With DFT (r2SCAN), we obtain for an O vacancy (charge +1; the missing O was bonded to 3 Ga; nearest metals Ga at 1.8 Å, Ga at 2.0 Å, Ga at 2.4 Å, Ga at 2.8 Å and Zn at 3.4 Å) in amorphous InGaZnO4 quenched at 3 K/ps (remark: not checked against measurements; a learned potential made the glass; this form is never the stable one in HSE06) a standard deviation of the complete electron paramagnetic resonance line shape from hyperfine coupling to indium, gallium and hydrogen nuclei of 58.6 mT, an rms width of the whole ESR spectrum from In, Ga and H hyperfine coupling with the dominant nucleus omitted of 7.8 mT and a spin participation ratio (as a fraction of a cell of about 170 atoms) of 0.049.